Computed values

1. GaAl3PSb3 (space group Pm): LDA (remark: doubtful) hole mass (harmonic mean over directions) 0.310 m_e
2. Na4ZnAs2 (space group #166): PBEsol hole mass (harmonic mean over directions) 0.662 m_e, shear modulus (Hill average) 10.67 GPa, Young's modulus (Hill average) 27.67 GPa, elastic constant C11 44.97 GPa, elastic constant C12 11.11 GPa
3. Na2AuH5 (space group I4mm): PBEsol hole mass (harmonic mean over directions) 0.568 m_e, shear modulus (Hill average) 12.66 GPa, Young's modulus (Hill average) 31.54 GPa, elastic constant C11 36.94 GPa, elastic constant C12 12.17 GPa
4. CsScTe2 (space group #40): LDA hole mass (harmonic mean over directions) 1.525 m_e
5. K2Tl3InI6 (space group #5): HLE16 (remark: doubtful) hole mass (harmonic mean over directions) 1.332 m_e
6. Cs2Hg2Br2I3Cl (space group Pm): PBEsol+D3 (remark: doubtful) hole mass (harmonic mean over directions) 2.114 m_e
7. Ba4SrAu2S7O (space group Cm): PBEsol (remark: doubtful: the gap is so narrow that the bands may be inverted) hole mass (harmonic mean over directions) 0.770 m_e
8. RbLaSe2 (space group #164): LMBJ hole mass (harmonic mean over directions) 0.976 m_e
9. LaYGeMoO8 (space group I-4): vdW-DF-cx hole mass (harmonic mean over directions) 2.694 m_e
10. Cs2NaAlBr6 (space group Fm-3m): LDA (remark: doubtful) hole mass (harmonic mean over directions) 1.037 m_e
11. SrSc2Te4 (space group P2/m): GAM hole mass (harmonic mean over directions) 0.290 m_e, shear modulus (Hill average) 17.66 GPa, Young's modulus (Hill average) 43.94 GPa, highest zone-centre vibration of the computed cell 217.9 cm⁻¹, Poisson's ratio (Hill average) 0.244, longitudinal speed of sound in a polycrystal 3.378 km/s
12. ScAlN2 (space group R3m), at 8 GPa: LDA (remark: doubtful) hole mass (harmonic mean over directions) 3.501 m_e